At the r2SCAN+rVV10 level, the reaction Hf-O-H* + Hf(NMe2)4 → Hf-O-Hf(NMe2)3* + HNMe2 (next cycle's ligand exchange; following O-H* + HfCl4 → O-HfCl3* + HCl and then O-HfCl3* + H2O → O-HfCl2(OH)* + HCl and then O-HfCl2(OH)* + H2O → O-HfCl(OH)2* + HCl and then O-HfCl(OH)2* + H2O → O-Hf(OH)3* + HCl; the grafted Hf is bonded to one O and one OH of the surface) on α-cristobalite SiO2(101) with 4.9 single silanols per nm² (1.63 nm² cell) (remark: not checked against measurements) shows a reactant adsorption energy (negative if bound) of -2.17 eV and a reaction energy from separated reactants to separated products, best site found of -1.72 eV.

According to HSE06-D3(BJ)//r2SCAN+rVV10, the reaction SiHCl(g) → SiHCl* (addition to dangling bonds; the Si atom bridges the two sites) at two neighbouring rebonded atoms at a step's foot (bare Si and bare Si) on otherwise H-covered Si(001)-2×1 with rebonded SB steps (4.73 nm² cell) (remark: not checked against measurements; its electronic state is in doubt; one of the step's bonds has already formed) has a reactant adsorption energy (negative if bound) of -2.32 eV.